DFT results

We ran DFT-r2SCAN on an added W atom in a-HfO2 (defect charge +3, energetically preferred site of each cell, arithmetic mean over cells) (remark: this method missed its lab check; a learned potential made the glass) and found that its distance from W to its nearest atom is 1.94 Å.